formula & system & theory & shortest bond length Ru-Ru [Å] & longest bond length Ru-Ru [Å] & bond length Ru-O (to the adsorbate) [Å] \\
\hline
bare Ru(0001) & surface Ru atom (bonded to 9 Ru, and to O of the adsorbate; level with the adsorbate-free surface's top heavy atom; one of 2 alike) beside intact adsorbed Si(nPr)(OMe)3, coverage 0.63 per nm² & r2SCAN+rVV10 & 2.60 & 2.74 & 2.26 \\